Computed values

Task: estimate the SCAN0 result for Ba2SSe (P4/mmm, no. 123) (with the lattice vectors of Sr2SSe).
Answer: calculated bandgap 3.45 eV

Q: What does HSE06 give for CuSnF6 (P-1, no. 2)?
A: The calculated bandgap is 4.30 eV.